tetragonal rutile VO2 by r2SCAN+U → number of 3d electrons per vanadium atom in filled states 2.9, band center ε_3d − E_VBM of occupied V states -3.41 eV, number of 2p electrons per oxygen atom in filled states 4.9, band center ε_2p − E_VBM of occupied O states -3.75 eV